Crystal & Space group & Method & Remark & E_f [eV/atom] \\
\hline
tetragonal VCuCd₂ & P4/mmm & N12 & not the ground state & 0.32 \\